Compound & Symmetry & System & expt. & Theory & Remark & Result \\
\hline
NaPtO$_{6}$I & P312 & - & - & LDA & - & calculated energy gap 1.74 eV \\
In$_{5}$N$_{2}$AsSb$_{2}$ & R3m & - & - & vdW-DF & - & average DOS within approximately ±0.2 eV of the Fermi level 0.189 states/eV per atom \\
Ba$_{2}$Bi$_{2}$O$_{7}$ (barium bismuth oxide) & Imma & - & - & r2SCAN & without LO-TO splitting & highest phonon wavenumber at q = 0 (without LO–TO splitting) 635 1/cm \\
SnGe5 & Imm2 & - & - & LDA & - & frequency of the lowest Γ-point optical mode (negative values denote imaginary frequencies) 65.56 1/cm \\
alpha-cristobalite GeO2 & P41212 & -1.5% biaxial strain in the (100) plane, other dimensions held & unstrained GeO2 (phase not stated): static permittivity 7.44 (in the basal plane, 298 K, infrared) & PBEsol & - & ε(0) 5.9 \\
BaS$_{2}$O$_{6}$ & R3 & - & - & SevenNet-0+D3(BJ) (machine-learned potential) & - & c$_{44}$ 4.09 GPa; Hill-averaged Poisson ratio 0.329 \\
intermetallic NbW$_{4}$Mo & C2/m & [010] axis strained uniaxially by +3% & - & r2SCAN & - & frequency of the lowest Γ-point optical mode (negative values denote imaginary frequencies) 154.8 1/cm \\
intermetallic Ru$_{2}$NiAl$_{3}$ & P$\bar{3}$m1 & (0001) in-plane biaxial strain of +4.5% & - & HSE06 & - & average DOS within approximately ±0.2 eV of the Fermi level 0.193 states/eV per atom; total energy per atom referenced to zero strain 64.91 meV/atom; average in-plane normal stress (+ tensile, − compressive) 17.00 GPa \\
Zr$_{4}$Ti$_{4}$SiGe$_{3}$ & I4mm & - & - & PET-OMAD-S (machine-learned potential) & - & transverse wave speed c$_{T}$ in a polycrystalline solid 2.900 km s⁻¹; Debye temperature derived from elastic moduli 371.4 K \\
AlS (aluminum sulfide) & R$\bar{3}$m & - & - & r²SCAN+D3(BJ) & without LO-TO splitting & highest phonon wavenumber at q = 0 (without LO–TO splitting) 506 1/cm \\
rucklidgeite (PbBi2Te4) & R-3m & - & formation enthalpy -150 kJ/mol & optB88-vdW & doubtful: it includes the strain energy of another functional's geometry & formation energy -0.28 eV/atom \\
Hf$_{2}$ZrTi$_{6}$CN$_{2}$ & Cm & - & - & r2SCAN & - & formation energy -0.93 eV/atom \\